First-principles data

1. InBi2 (space group I4/mmm): r2SCAN+rVV10 Bader volume averaged over In sites 24.2 Å^3, Bader volume averaged over Bi sites 33.4 Å^3
2. Nb₃O₂Cl₅ (space group Pnnm): r2SCAN meta-GGA Bader volume averaged over Nb sites 12.4 Å^3, Bader volume averaged over O sites 13.1 Å^3, Bader volume averaged over Cl sites 26.1 Å^3
3. Ba4CuZn2Si20 (space group Ama2): r2SCAN meta-GGA Bader volume averaged over Ba sites 25.9 Å^3, Bader volume averaged over Cu sites 17.1 Å^3, Bader volume averaged over Zn sites 17.5 Å^3, Bader volume averaged over Si sites 20.3 Å^3
4. NiNTe (space group P2₁/c): r2SCAN+rVV10 Bader volume averaged over Ni sites 14.0 Å^3, Bader volume averaged over N sites 17.8 Å^3, Bader volume averaged over Te sites 33.8 Å^3
5. CoRu₃ (space group Pmmn): r2SCAN meta-GGA Bader volume averaged over Co sites 10.1 Å^3, Bader volume averaged over Ru sites 13.7 Å^3
6. La8Mg (space group I4/mmm): r2SCAN meta-GGA Bader volume averaged over La sites 36.2 Å^3, Bader volume averaged over Mg sites 30.3 Å^3
7. Y₂Ir (space group Pnma): r2SCAN meta-GGA Bader volume averaged over Y sites 17.4 Å^3, Bader volume averaged over Ir sites 38.7 Å^3
8. Sc₄Cd₃Al (space group P4/mmm): r2SCAN meta-GGA Bader volume averaged over Sc sites 13.1 Å^3, Bader volume averaged over Cd sites 29.8 Å^3, Bader volume averaged over Al sites 27.9 Å^3